First-principles data

With r²SCAN+U, we obtain for TlMnMoF$_{6}$ (space group #163) an electrons per atom (filled shells, Tl 6s) of 1.9, a band centre from the valence band top (filled shells, Tl 6s) of -2.91 eV, an electrons per atom (filled shells, Tl 6p) of 0.3, a band centre from the valence band top (filled shells, Tl 6p) of -4.70 eV, an electrons per atom (filled shells, Mn 3d) of 5.1 and a band centre from the valence band top (filled shells, Mn 3d) of -2.13 eV.
With r²SCAN+U, we obtain for K3Mn2F7 (space group I4/mmm) an electrons per atom (filled shells, K 3p) of 6.0, a band centre from the valence band top (filled shells, K 3p) of -12.67 eV, an electrons per atom (filled shells, Mn 3d) of 5.2, a band centre from the valence band top (filled shells, Mn 3d) of -1.67 eV, an electrons per atom (filled shells, F 2p) of 5.8 and a band centre from the valence band top (filled shells, F 2p) of -4.12 eV.
With r²SCAN, we obtain for Ba$_{2}$Pd$_{6}$GaAs (space group #166) an electrons per atom (filled shells, Ba 5p) of 6.0, a band centre from the Fermi level (filled shells, Ba 5p) of -13.52 eV, an electrons per atom (filled shells, Pd 4d) of 9.5, a band centre from the Fermi level (filled shells, Pd 4d) of -2.53 eV, an electrons per atom (filled shells, Ga 4s) of 1.2 and a band centre from the Fermi level (filled shells, Ga 4s) of -6.81 eV.
Calculations on FeTiV$_{4}$O$_{12}$ (space group #5) with r²SCAN+U yield an electrons per atom (filled shells, Fe 3d) of 6.1, a band centre from the valence band top (filled shells, Fe 3d) of -3.38 eV, an electrons per atom (filled shells, Ti 3d) of 1.8, a band centre from the valence band top (filled shells, Ti 3d) of -5.04 eV, an electrons per atom (filled shells, V 3d) of 2.9 and a band centre from the valence band top (filled shells, V 3d) of -4.47 eV.
With r²SCAN, we obtain for Sc5TiIn2 (space group Amm2) an electrons per atom (filled shells, Sc 3d) of 1.8, a band centre from the Fermi level (filled shells, Sc 3d) of -1.26 eV, an electrons per atom (filled shells, Ti 3d) of 2.9, a band centre from the Fermi level (filled shells, Ti 3d) of -1.05 eV, an electrons per atom (filled shells, In 5s) of 1.2 and a band centre from the Fermi level (filled shells, In 5s) of -6.01 eV.
With r²SCAN+U, we obtain for CoInF$_{5}$ (space group #15) an electrons per atom (filled shells, Co 3d) of 7.1, a band centre from the valence band top (filled shells, Co 3d) of -2.11 eV, an electrons per atom (filled shells, In 5s) of 0.4, a band centre from the valence band top (filled shells, In 5s) of -6.61 eV, an electrons per atom (filled shells, In 5p) of 0.5 and a band centre from the valence band top (filled shells, In 5p) of -4.86 eV.
With r²SCAN+U, we obtain for CuZn(SeO$_{3}$)$_{2}$ (space group #14) an electrons per atom (filled shells, Cu 3d) of 9.2, a band centre from the valence band top (filled shells, Cu 3d) of -3.38 eV, an electrons per atom (filled shells, Zn 3d) of 9.9, a band centre from the valence band top (filled shells, Zn 3d) of -4.74 eV, an electrons per atom (filled shells, Se 4p) of 2.1 and a band centre from the valence band top (filled shells, Se 4p) of -4.91 eV.
Calculations on K$_{2}$Co(SeO$_{4}$)$_{2}$·6H$_{2}$O Tutton's salt with r²SCAN+U yield an electrons per atom (filled shells, K 3p) of 6.0, a band centre from the valence band top (filled shells, K 3p) of -11.76 eV, an electrons per atom (filled shells, Co 3d) of 7.2, a band centre from the valence band top (filled shells, Co 3d) of -1.90 eV, an electrons per atom (filled shells, H 1s) of 0.4 and a band centre from the valence band top (filled shells, H 1s) of -7.48 eV.
With r²SCAN, we obtain for Y$_{2}$MgC (space group #194) an electrons per atom (filled shells, Y 4d) of 2.0, an electrons per atom (filled shells, C 2p) of 3.4 and a band centre from the Fermi level (filled shells, C 2p) of -1.79 eV.
With r²SCAN, we obtain for Rb$_{2}$Ga$_{2}$O(PO$_{4}$)$_{2}$ (space group #2) an electrons per atom (filled shells, Rb 4p) of 6.0, a band centre from the valence band top (filled shells, Rb 4p) of -8.30 eV, an electrons per atom (filled shells, Ga 4s) of 0.5, a band centre from the valence band top (filled shells, Ga 4s) of -6.71 eV, an electrons per atom (filled shells, Ga 4p) of 0.8 and a band centre from the valence band top (filled shells, Ga 4p) of -4.19 eV.
Calculations on InRbCl2F2 (space group P4/mmm) with r²SCAN+rVV10 yield an electrons per atom (filled shells, Rb 4p) of 6.0, a band centre from the valence band top (filled shells, Rb 4p) of -8.24 eV, an electrons per atom (filled shells, In 5s) of 0.6, a band centre from the valence band top (filled shells, In 5s) of -5.23 eV, an electrons per atom (filled shells, In 5p) of 0.6 and a band centre from the valence band top (filled shells, In 5p) of -2.78 eV.
With r²SCAN, we obtain for Ag$_{5}$Zn$_{6}$Al (space group #12) an electrons per atom (filled shells, Ag 4d) of 9.8, a band centre from the Fermi level (filled shells, Ag 4d) of -5.52 eV, an electrons per atom (filled shells, Zn 3d) of 10, a band centre from the Fermi level (filled shells, Zn 3d) of -7.88 eV, an electrons per atom (filled shells, Al 3p) of 3.2 and a band centre from the Fermi level (filled shells, Al 3p) of -3.92 eV.
Calculations on K$_{2}$UO$_{2}$F$_{4}$ (space group #12) with r²SCAN yield an electrons per atom (filled shells, O 2p) of 4.4, a band centre from the valence band top (filled shells, O 2p) of -1.76 eV, an electrons per atom (filled shells, F 2p) of 5.5 and a band centre from the valence band top (filled shells, F 2p) of -2.35 eV.
Calculations on Li$_{2}$Rh$_{3}$B$_{2}$ (space group #55) with r²SCAN yield an electrons per atom (filled shells, Rh 4d) of 8.3, a band centre from the Fermi level (filled shells, Rh 4d) of -3.10 eV, an electrons per atom (filled shells, B 2p) of 2.4 and a band centre from the Fermi level (filled shells, B 2p) of -4.42 eV.
With r²SCAN, we obtain for Pd$_{8}$SiP$_{2}$ (space group #12) an electrons per atom (filled shells, Pd 4d) of 9.2, a band centre from the Fermi level (filled shells, Pd 4d) of -3.35 eV, an electrons per atom (filled shells, Si 3p) of 2.8, a band centre from the Fermi level (filled shells, Si 3p) of -4.31 eV, an electrons per atom (filled shells, P 3p) of 3.4 and a band centre from the Fermi level (filled shells, P 3p) of -5.42 eV.
Calculations on C5H6ClCrNO3 (space group Cc) with r²SCAN+rVV10 yield an electrons per atom (filled shells, N 2p) of 3.5, a band centre from the valence band top (filled shells, N 2p) of -5.98 eV, an electrons per atom (filled shells, H 1s) of 0.6, a band centre from the valence band top (filled shells, H 1s) of -5.36 eV, an electrons per atom (filled shells, Cr 3d) of 4.0 and a band centre from the valence band top (filled shells, Cr 3d) of -3.13 eV.
Calculations on La$_{2}$Au$_{3}$InGa$_{4}$ (space group #115) with r²SCAN yield an electrons per atom (filled shells, Ga 4p) of 2.3 and a band centre from the Fermi level (filled shells, Ga 4p) of -3.04 eV.
With r²SCAN+rVV10, we obtain for Pt$_{3}$IrS$_{8}$ (space group #166) an electrons per atom (filled shells, Pt 5d) of 8.2, a band centre from the Fermi level (filled shells, Pt 5d) of -4.11 eV, an electrons per atom (filled shells, Ir 5d) of 7.4, a band centre from the Fermi level (filled shells, Ir 5d) of -2.83 eV, an electrons per atom (filled shells, S 3p) of 4.4 and a band centre from the Fermi level (filled shells, S 3p) of -3.50 eV.
With r²SCAN, we obtain for MnAu3 (space group I4/mmm) an electrons per atom (filled shells, Mn 3d) of 5.4, a band centre from the Fermi level (filled shells, Mn 3d) of -3.62 eV, an electrons per atom (filled shells, Au 5d) of 9.7 and a band centre from the Fermi level (filled shells, Au 5d) of -4.75 eV.
Calculations on Sr3Te2O9 (space group P63/mmc) with r²SCAN yield an electrons per atom (filled shells, Te 5s) of 0.7, a band centre from the valence band top (filled shells, Te 5s) of -9.04 eV, an electrons per atom (filled shells, Te 5p) of 1.3, a band centre from the valence band top (filled shells, Te 5p) of -4.97 eV, an electrons per atom (filled shells, O 2p) of 5.1 and a band centre from the valence band top (filled shells, O 2p) of -2.08 eV.
Calculations on Yb$_{3}$P$_{2}$S$_{8}$ (space group #164) with r²SCAN+rVV10 yield an electrons per atom (filled shells, Yb 5d) of 1.4, an electrons per atom (filled shells, Yb 4f) of 13.5, a band centre from the Fermi level (filled shells, Yb 4f) of -0.15 eV, an electrons per atom (filled shells, P 3p) of 2.8, an electrons per atom (filled shells, S 3p) of 4.5 and a band centre from the Fermi level (filled shells, S 3p) of -4.35 eV.
With r²SCAN+U, we obtain for CaZrV$_{2}$O$_{7}$ (space group #5) an electrons per atom (filled shells, Zr 4d) of 1.7, a band centre from the valence band top (filled shells, Zr 4d) of -5.36 eV, an electrons per atom (filled shells, V 3d) of 3.0, a band centre from the valence band top (filled shells, V 3d) of -4.16 eV, an electrons per atom (filled shells, O 2p) of 5.0 and a band centre from the valence band top (filled shells, O 2p) of -4.42 eV.
With r²SCAN, we obtain for Y$_{3}$Mg$_{3}$PtCuGa (space group #174) an electrons per atom (filled shells, Ga 4s) of 1.3, a band centre from the Fermi level (filled shells, Ga 4s) of -6.24 eV, an electrons per atom (filled shells, Ga 4p) of 2.9 and a band centre from the Fermi level (filled shells, Ga 4p) of -1.65 eV.
Calculations on Pb2(IO3)(PO4) (space group P21/c) with r²SCAN yield an electrons per atom (filled shells, I 5p) of 2.2, a band centre from the valence band top (filled shells, I 5p) of -5.25 eV, an electrons per atom (filled shells, O 2p) of 5.0 and a band centre from the valence band top (filled shells, O 2p) of -2.61 eV.
Calculations on monoclinic caesium hydrogen sulfate with r²SCAN yield an electrons per atom (filled shells, O 2p) of 4.9 and a band centre from the valence band top (filled shells, O 2p) of -2.72 eV.
With r²SCAN+rVV10, we obtain for C$_{7}$H$_{8}$Br$_{3}$N (space group #14) an electrons per atom (filled shells, C 2p) of 2.7, a band centre from the valence band top (filled shells, C 2p) of -5.28 eV, an electrons per atom (filled shells, H 1s) of 0.6, a band centre from the valence band top (filled shells, H 1s) of -6.01 eV, an electrons per atom (filled shells, N 2p) of 3.4 and a band centre from the valence band top (filled shells, N 2p) of -7.02 eV.
With r²SCAN, we obtain for AcRuTlH6 (space group P3m1) an electrons per atom (filled shells, Tl 6s) of 1.6, a band centre from the valence band top (filled shells, Tl 6s) of -4.79 eV, an electrons per atom (filled shells, Tl 6p) of 1.2, a band centre from the valence band top (filled shells, Tl 6p) of -3.58 eV, an electrons per atom (filled shells, H 1s) of 1.1 and a band centre from the valence band top (filled shells, H 1s) of -3.93 eV.
With r²SCAN+U, we obtain for CuIn$_{2}$PuO$_{8}$ (space group #2) an electrons per atom (filled shells, Cu 3d) of 9.0, a band centre from the valence band top (filled shells, Cu 3d) of -4.00 eV, an electrons per atom (filled shells, In 5s) of 0.5, a band centre from the valence band top (filled shells, In 5s) of -5.16 eV, an electrons per atom (filled shells, In 5p) of 0.6 and a band centre from the valence band top (filled shells, In 5p) of -3.43 eV.
Calculations on Cs$_{2}$Hg$_{3}$S$_{4}$ (space group #72) with r²SCAN+rVV10 yield an electrons per atom (filled shells, Cs 5p) of 6.0, a band centre from the valence band top (filled shells, Cs 5p) of -7.83 eV, an electrons per atom (filled shells, Hg 5d) of 9.9, a band centre from the valence band top (filled shells, Hg 5d) of -6.12 eV, an electrons per atom (filled shells, S 3p) of 5.1 and a band centre from the valence band top (filled shells, S 3p) of -1.57 eV.
With r²SCAN, we obtain for Ag$_{3}$SiCl$_{2}$F$_{6}$ (space group #12) an electrons per atom (filled shells, Ag 4d) of 9.7, a band centre from the Fermi level (filled shells, Ag 4d) of -2.12 eV, an electrons per atom (filled shells, Si 3p) of 0.6, a band centre from the Fermi level (filled shells, Si 3p) of -6.09 eV, an electrons per atom (filled shells, Cl 3p) of 5.4 and a band centre from the Fermi level (filled shells, Cl 3p) of -2.92 eV.
Calculations on Zr$_{2}$Au$_{3}$ (space group #139) with r²SCAN yield an electrons per atom (filled shells, Zr 4d) of 3.1, a band centre from the Fermi level (filled shells, Zr 4d) of -2.59 eV, an electrons per atom (filled shells, Au 5d) of 9.5 and a band centre from the Fermi level (filled shells, Au 5d) of -5.25 eV.
With r²SCAN, we obtain for iridarsenite (IrAs$_{2}$) (space group #14) an electrons per atom (filled shells, Ir 5d) of 7.9, a band centre from the valence band top (filled shells, Ir 5d) of -3.14 eV, an electrons per atom (filled shells, As 4s) of 1.7, a band centre from the valence band top (filled shells, As 4s) of -11.14 eV, an electrons per atom (filled shells, As 4p) of 3.4 and a band centre from the valence band top (filled shells, As 4p) of -3.67 eV.